Calculated properties

Crystal & Symmetry & Case & Functional & Remark & Result \\
\hline
ferroelectric orthorhombic HfO₂ & - & Hᵢ–Ti_Hf, charge +1, C1 symmetry, local vibrational mode: the 2nd highest of 3, a bend or wag of H across its bond to O & PBEsol at r²SCAN's lattice & - & harmonic vibrational frequency 970 cm^-1 \\
quartz (SiO₂) & P3₂21 & Fᵢ center, net magnetization 0 μB (q = +1), 1 μB (q = 0), metastable geometry for q = 0 & r²SCAN & the same atoms are lower as another defect & ΔQ in the one-dimensional configuration coordinate diagram (+1/0) 3.15 amu^½ Å; peak atomic displacement for the +1/0 charge-state pair 0.33 Å \\